DFT results

## (010) Cu8AlSi2 surface (#71), slab: large
r2SCAN results
CH3 adsorption energy (r2SCAN): 0.34 eV

## (017) Pr3Ni4Ge4 surface (#71)
r2SCAN results
CH3 adsorption energy (r2SCAN): -0.09 eV

## Pr4Mg3Rh2 (#10)
r2SCAN results
remark: −0.04 eV and +0.21 eV on other faces
CH3 adsorption energy (r2SCAN): 0.29 eV